Formula & Space group & Case & Functional & Bader charge on Y at the saddle point [e] & Local magnetic moment on Y in the transition state [μ_B] & Defect relaxation volume in the saddle-point configuration [Å³] & Shortest Y–Re separation in the transition-state geometry [Å] \\
\hline
rhenium (Re) & P6$_3$/mmc & vacancy-mediated migration of Y, substitutional on the Re site, paired with V_Re & r²SCAN & 1.44 & 0 & 6.2 & 2.73 \\